tetragonal Hg3Zn3Se4S2 [I-42d] by r²SCAN+rVV10 => ionisation energy of a hydrogen-like donor 3.9 meV, donor Bohr radius 118.1 Å, static relative permittivity ε_r screening a point charge 15.4